Simulation summary

## Ti₃Au₅ (space group P4/mmm)
PET-OMat-S (machine-learned potential) results
B_0: 144 GPa

## Co₅Al (space group P4/mmm)
r2SCAN results
remark: doubtful: the cell is unstable against strain in DFT
B_0: 188 GPa

## MgBeZn₂Se₄ (space group Aem2)
MACE-MPA-0 (machine-learned potential) results
B_0: 59 GPa

## ZrRe₂Pd₉ (space group P4/mmm)
PET-OMat-S (machine-learned potential) results
B_0: 183 GPa